PBE run on WRuO4 in P-421m, (001) surface, 17.0 Å film (remark: doubtful: it includes the strain energy of another functional's geometry) finished: γ_surf = 1.68 J m⁻²